First-principles data

According to MACE-MPA-0 (machine-learned potential), a neutral As-on-Sb antisite (next to 4 In) in In5Al2As4Sb3 (Cm) (28-atom cell, from the pure elements) has a formation energy of -0.35 eV.